Simulation summary

| Compound | Case | Functional | Remark | Arsenic 3d5/2 core-electron binding energy shift (ΔCEBE) from the same level in the substrate [eV] |
|---|---|---|---|---|
| bare (110) face of GaAs | surface As atom (bonded to 3 Ga, and to Al of the adsorbate; 0.2 Å below the adsorbate-free surface's top heavy atom) beside intact adsorbed AlMe3, adsorbed at a surface density of 0.74 × 10¹⁴ per cm² | PBEsol ΔSCF on r2SCAN+rVV10 geometries | its lab check passed, but had no case like this | 0.20 |